First-principles data

* tetragonal Ba₂Sr₂Sb₂O (space group No. 139): SevenNet-l3i5 (machine-learned potential) volume 33.7 Å³/atom
* monoclinic ordered ZnSe₀.₂₅Te₀.₅S₀.₂₅ (space group No. 8), uniaxial strain ∥ [001]: -0.8%: hybrid DFT (HSE06) volume 25.0 Å³/atom